Computed values

[r²SCAN+rVV10] intermetallic AcGa2 (P6/mmm, no. 191): net spin moment = 0.0 μB per atom
[DFT (r2SCAN)] LiHo(CO3)2 (R-3, no. 148) (remark: 4f moments left out): net spin moment = 0.0 μB per atom
[DFT (r2SCAN)] TiWB2O8 (I-4m2, no. 119): net spin moment = 0.0 μB per atom
[DFT (r2SCAN)] SeO2 (P4_2/mbc, no. 135): net spin moment = 0.0 μB per atom
[DFT (r2SCAN)] intermetallic ScCuAl (P-62m, no. 189): net spin moment = 0.0 μB per atom
[DFT (r2SCAN)] ZnP4 (zinc phosphide) (P4_12_12, no. 92): net spin moment = 0.0 μB per atom
[DFT (r2SCAN)] intermetallic Li2MgPb3 (P-3m1, no. 164): net spin moment = 0.0 μB per atom
[r²SCAN+D4] 2H beta-GaSe: net spin moment = 0.0 μB per atom
[DFT (LDA)] Th2TlSb (R-3m): net spin moment = 0.0 μB per atom
[DFT (r2SCAN)] intermetallic Li2ZnSn (F-43m, no. 216): net spin moment = 0.0 μB per atom
[DFT (r2SCAN)] Li2TiNb3N6 (lithium titanium niobium nitride) (Pmm2, no. 25): net spin moment = 0.0 μB per atom
[DFT (PBE)] Hf2SbN2 (I4/mmm, no. 139): net spin moment = 0.0 μB per atom
[DFT (r2SCAN)] Rh2MoO6 (rhodium molybdenum oxide) (P4_2/mnm, no. 136): net spin moment = 0.0 μB per atom
[DFT (PBEsol)] intermetallic Pr2MgAu4Hg2 (R-3m, no. 166) (remark: 4f moments left out): net spin moment = 0.0 μB per atom
[r²SCAN+rVV10] CsLi(NH2)2 (P6_222, no. 180): net spin moment = 0.0 μB per atom
[r²SCAN+rVV10] PbGeS3 (P2_1, no. 4): net spin moment = 0.0 μB per atom